compound & space group & system & theory & total spin magnetic moment of the cell [μ_B] & highest spin magnetic moment among all atomic sites [μ_B] \\
\hline
cesium gold zinc telluride CsAuZnTe2 & Cmme & Hg atom occupying an Au lattice site, 12.5% Hg & DFT-PBEsol & 1 & 0.170 \\
Cu2InAlO4 & Pmma & neutral Cu-on-In antisite, 32-atom cell & r²SCAN+D4 & 2 & 0.776 \\